Calculated properties

Ni2Cu49Ge6 [Cm]; r2SCAN; magnetic moment 0.00 μB/atom
tetragonal FeNi2Zn [#139], (112) slab; r2SCAN; workfunction 4.84 eV
monoclinic AsBi3O6 [#4]; r2SCAN; density ρ 7.92 g/cm^3; energy relative to competing phases 21 meV atom⁻¹; cohesive energy (E_coh) 3.94 eV per atom
Ni4Pt2In2N [P4/mmm], (100) surface, no spin; r2SCAN; surface energy 1.48 J/m²
CaNdAlO4 [Pnma]; r2SCAN; G-modulus 56 GPa; Young's modulus of elasticity 146 GPa
orthorhombic Cs3F5Sn [#72]; DD-RSH-CAM; theoretical electronic band gap from the dielectric-dependent range-separated hybrid DD-RSH-CAM 4.79 eV
rhombohedral GdSe2Tl [#166]; r2SCAN; compression modulus 42 GPa
monoclinic AlCa2LiMg2N4 [#14]; r2SCAN; enthalpy of formation -1.09 eV per atom
defect chalcopyrite CdAl2Te4 [I-4]; r2SCAN+rVV10; volume 32.4 Å^3/atom
triclinic EuFGa3Nb12O35 [#1], (1-10) slab; r2SCAN; surface energy 0.62 J/m²
CdBe7Ge7SiN16 [P1]; r2SCANh; density ρ 5.12 g/cm^3
tetragonal Cs2HgSnTe4 [#121]; HSE06; theoretical min. direct gap 1.82 eV
monoclinic AsP3Zr5 [#8]; r2SCAN; G-modulus 53 GPa; Young's modulus of elasticity 135 GPa
orthorhombic CsHfNa2O4Tl [#46]; r2SCAN+rVV10 (remark: with most of the surface rearranged); weighted surface energy γ̄ (Wulff shape) 0.43 J/m²; equilibrium crystal shape (ECS) flatness 1.17
cubic Ca6O8Ta [#225]; r2SCAN; G-modulus 73 GPa; Young's modulus of elasticity 179 GPa
triclinic La4O12Ti3 [#2]; r2SCAN; compression modulus 128 GPa
orthorhombic K2Se4ZnZr [#31]; r2SCAN+rVV10; density ρ 4.28 g/cm^3; cohesive energy (E_coh) 3.91 eV per atom
orthorhombic Cd7Pt3 [#44]; r2SCAN; enthalpy of formation -0.30 eV per atom
MnAlSi [P4/nmm]; r2SCAN; site magnetic moment (max.) 2.20 Bohr magnetons; J_s 0.60 T; magnitude of the spin polarization at the Fermi level 25 %; energetic preference for ferromagnetism over the lowest-lying alternative ordering 21 meV per magnetic atom
hexagonal OTi3 [#194], (0001) slab; r2SCAN; surface energy 1.71 J/m²
triclinic AsGdHf3O24Ti7 [#1]; r2SCAN; enthalpy of formation -3.29 eV per atom
tetragonal Hf11N16Ti [#81]; r2SCANh; volume 10.7 Å^3/atom
orthorhombic Ga2TaZn [#65]; r2SCAN; G-modulus 71 GPa; Young's modulus of elasticity 183 GPa
TaAs [P-6m2]; r2SCAN; magnetic moment 0.00 μB/atom
hexagonal Co3Pd [#194]; r2SCAN; volume 11.9 Å^3/atom
cubic Ga5In3O12 [#230]; DD-r2SCANH with spin-orbit coupling; theoretical band gap 4.42 eV
yavapaiite-type BaO8P2Ti, (11-2) slab; r2SCAN; ionisation energy 7.42 eV
cubic CoSbSc [#216]; r2SCAN; enthalpy of formation -0.62 eV per atom
monoclinic In2Li2O16TeW3 [#3]; r2SCAN; magnetic moment 0.00 μB/atom
trigonal Br16Cd3MgSb8Si2 [#156]; rev-vdW-DF2; enthalpy of formation -0.63 eV per atom
Mg11CdSb6N18 [P1], (111) surface; r2SCAN (remark: may be polar); surface energy 1.62 J/m²
tetragonal BaCaCl2H4Sr [#129]; r2SCAN; density ρ 3.33 g/cm^3; energy relative to competing phases 38 meV atom⁻¹; cohesive energy (E_coh) 3.40 eV per atom